Calculated properties

Compound & System & Functional & Remark & Mean energy of the Hf d level in the conduction band (above the valence band edge) [eV] & Bottom of the Hf d level in the conduction band (above the valence band edge) [eV] & Top of the Hf d level in the conduction band (above the valence band edge) [eV] & Filling of the Hf d level in the conduction band [%] & Share on Hf of the Hf d level in the conduction band [%] \\
\hline
hafnium-doped Ga$_2$O$_3$ in the α (R-3c) phase (Hf on 3.12% of Ga sites, 1.3×10²¹ Hf atoms per cm³) & periodic array of neutral dopants, at the undoped r2SCAN lattice, no spin-orbit coupling & r2SCAN meta-GGA & not checked against measurements & 6.18 & 6.06 & 6.28 & 0.0 & 62 \\